compound, system, method, result
Al(Me-amd)(CH3) adsorbed on Al/Cu-terminated η2-CuAl(001) (axes b < c < a), "Me-amd: N,N'-dimethylacetamidinate", rev-vdW-DF2, d_max(C-N) within the adsorbate 1.55 Å; d(C–C) in the adsorbate 1.52 Å
Cu(CH3NC(CH2)NCH3) adsorbed on Al/Cu-terminated θ-CuAl2(101), -, rev-vdW-DF2, d_max(C-N) within the adsorbate 1.48 Å